DFT results

* CoFeSi in P-62m, hexagonal: r²SCAN electron occupation of the 3d subshell per iron atom 6.8, band center ε_3d − EF of occupied Fe states -2.99 eV, electron occupation of the 3d subshell per cobalt atom 8.0, band center ε_3d − EF of occupied Co states -2.27 eV, electron occupation of the 3p subshell per silicon atom 3.1, band center ε_3p − EF of occupied Si states -4.54 eV